{"formula": "surface step CCHCH₂CHCCH₂CH₂CHO* + O* → CCHCH₂CCCH₂CH₂CHO* + OH* on the (0001) face of ruthenium", "xc": "harmonic transition-state theory on RPBE//rev-vdW-DF2", "common logarithm of the rate constant of the forward reaction in s⁻¹ per site, at 200 °C and unit coverages": 0.5, "common logarithm of the rate constant of the forward reaction in s⁻¹ per site, at 300 °C and unit coverages": 2.7, "common logarithm of the rate constant of the forward reaction in s⁻¹ per site, at 400 °C and unit coverages": 4.3, "log10 of the reverse rate constant in s⁻¹ at 300 °C, per site at unit coverages": 2.0}
{"formula": "the reaction MoOI* → MoI* + O* on Mo(110)", "xc": "harmonic transition-state theory on RPBE//rev-vdW-DF2", "base-10 logarithm of the forward reaction rate constant in s⁻¹ at 200 °C": 8.8, "base-10 logarithm of the forward reaction rate constant in s⁻¹ at 300 °C": 9.4, "base-10 logarithm of the forward reaction rate constant in s⁻¹ at 400 °C": 9.9, "log10 of the reverse rate constant in s⁻¹ at 300 °C, per site at unit coverages": 7.7}